Calculations on Mn incorporated on the Ti sublattice (Mn_Ti) (site 5 of 5) in Ti7VSi8 (Pmmm) (substituted fraction x = 1/14) with r2SCAN meta-GGA yield a lattice constant a of 4.118 Å, a lattice constant b of 7.222 Å, a lattice constant c of 7.564 Å, a mean distance from the doped site to its 12 nearest neighbours of 2.690 Å and a change in volume per atom of -0.725 %. With DFT (PBEsol), we obtain for a (101)-oriented Sc3PdGa2 surface (P4/mmm) (film 6.3 angstroms in thickness) a work function of 3.88 eV. Calculations on Y5Ru2Au (Fmmm) with HSE06 hybrid DFT yield a density of states within about 0.4 eV of the Fermi level of 0.636 states/eV per atom. Calculations on a 2D form of InBr3 (C2/m) (layer count 3) with r2SCAN+D3(BJ) yield an ionization energy of 7.53 eV. With HSE06 hybrid DFT, we obtain for Ag incorporated on the Cu sublattice (Ag_Cu) in chalcopyrite CuAlSe2 (x_Ag = 10%) a computed widest gap near the Fermi level of 2.255 eV and a computed gap between filled and empty levels of 2.255 eV. Measurements on undoped CuAlSe2 (chalcopyrite, I-42d) find a band gap of 2.71 eV. With r2SCAN meta-GGA, we obtain for vanadium incorporated on the Te sublattice in a sheet of Te2SeO7 (substituted fraction x = 1/8) a net spin moment of the cell of 1 μB and a largest spin moment on one atom of 0.775 μB. With DFT (PBEsol), we obtain for Mg3LuSc2N3O3 (C2/m) an electron effective mass of 0.19 electron masses. Calculations on a 2D form of N2SI2 (P21/c) (layer count 2) with MS1 yield an ionization energy of 5.74 eV. Calculations on the (10-10) surface of AuBi2Sb (R-3m) (6.2 Å film) with DFT-LDA yield a work function of 4.62 eV. With HSE06 hybrid DFT, we obtain for Fe incorporated on the Ta sublattice (Fe_Ta) in cubic double perovskite Sr2AlTaO6 (substituted fraction x = 1/4) a substitution energy of 8.37 eV. With DFT (PBEsol), we obtain for a neutral Au-on-Sc antisite (Au_Sc) (next to 4 Au, 4 Pt and 6 Sc) in Sc4PtAu3 (Pmmm) (32-atom supercell) a density of states within about 0.4 eV of the Fermi level of 0.648 states/eV per atom. With M06-SX, we obtain for Cs3RbCd2Pb2 (Pm) a computed widest gap near the Fermi level of 0.608 eV and a computed gap between filled and empty levels of 0.608 eV. With DFT (PBEsol), we obtain for Hf substituting for Ta in ScTaRuIr (F-43m) (1 in 8) a substitution energy of -1.09 eV. With MS-PBEl, we obtain for a (001)-oriented AgAl surface (Fd-3m) (film 8.0 angstroms in thickness) a work function of 4.26 eV. With HSE06 hybrid DFT, we obtain for a neutral Ge vacancy (site 1 of 3) in Sr2PtZn3Ge4 (P-4m2) (30-atom cell) a density of states within about 0.4 eV of the Fermi level of 0.281 states/eV per atom. Calculations on the (11-20) surface of Ti2PtNiAl2 (P-6m2) (8.7 Å film) with r2SCAN meta-GGA yield a density of states within about 0.2 eV of the Fermi level of 0.937 states/eV per atom. With r2SCAN meta-GGA, we obtain for Mn2Au3Al (P4mm) a density of states within about 0.4 eV of the Fermi level of 0.295 states/eV per atom, a spin polarisation near the Fermi level of -5.72 % and a largest spin moment on one atom of 4.282 μB. With SevenNet-0 (machine-learned potential), we obtain for a (100)-oriented LuZnSn2 surface (P4/nmm) (film 4.3 angstroms in thickness) a surface energy of 0.61 J/m². Calculations on VMoSe3Te (Imm2) with rev-vdW-DF2 yield a magnetic moment of 0.13 μB per atom. Calculations on a neutral vacant Sr site (Va_Sr) in SrLaGe4 (I-4m2) (30 atoms per supercell, pure elements as reference) with r2SCAN meta-GGA yield a formation energy of 3.01 eV. With AM05, we obtain for Ru substituting for Fe in FePd2Au (P4/mmm) (1 in 8) a density of states within about 0.4 eV of the Fermi level of 0.769 states/eV per atom, a spin polarisation near the Fermi level of -35.04 %, a net spin moment of the cell of 25.97 μB and a largest spin moment on one atom of 3.118 μB. With PET-OMat-S (machine-learned potential), we obtain for TiRuRhZn (F-43m) a volume of 14.2 Å³ per atom. Calculations on ordered Sn0.5Si0.25Ge0.25SSe (P1) with r2SCAN+D3(BJ) yield an energy of mixing from SnGeS2Se2 and SnSiS2Se2 in the Cm structure of -0.158 meV/atom. With DFT (PBEsol), we obtain for LiVF6 (C2/m) a volume of 13.5 Å³ per atom. Calculations on a neutral vacant Se site (Va_Se) (site 5 of 6) in a sheet of TiSnSSe3 (36-atom supercell) with r2SCAN meta-GGA yield a density of states within about 0.4 eV of the Fermi level of 0.195 states/eV per atom. Calculations on the (0001) surface of Nb2Co3Zn2 (R-3m) (6.3 Å film) with DFT (PBEsol) yield a mean distance to the nearest neighbour of 2.461 Å, a distance between the film's outermost nuclei of 4.972 Å and a shortest distance between two atoms of 2.443 Å. With r2SCAN+rVV10, we obtain for Sc6MnAs2 (P-62m) a density of states within about 0.4 eV of the Fermi level of 0.765 states/eV per atom. With mBEEF, we obtain for a neutral vacant Ir site (Va_Ir) (site 2 of 3) in La2Ir4GaSi3 (P-4m2) (30 atoms per supercell, pure elements as reference) (remark: doubtful: it includes the strain energy of another functional's geometry) a formation energy of 2.52 eV. Calculations on a neutral vacant Au site (Va_Au) (site 4 of 4) in Ba2Au5Ge3 (P-4m2) (30-atom supercell) with DFT (PBEsol) yield a density of states within about 0.4 eV of the Fermi level of 0.359 states/eV per atom. With mBEEF, we obtain for Zn incorporated on the Si sublattice (Zn_Si) in RuPdGeSi (Pmn21) (substituted fraction x = 1/8) (remark: doubtful: it includes the strain energy of another functional's geometry) a substitution energy of 1.39 eV. Calculations on alpha-Al with DFT (PBEsol) yield a density of states within about 0.2 eV of the Fermi level of 0.410 states/eV per atom and a mean Fermi velocity of 14.27 10⁵ m/s. Calculations on a neutral vacant Ti site (Va_Ti) (site 1 of 3) in ordered Hf0.625Ti0.375C (P1) (48-atom supercell) with r2SCAN meta-GGA yield a density of states within about 0.4 eV of the Fermi level of 0.223 states/eV per atom.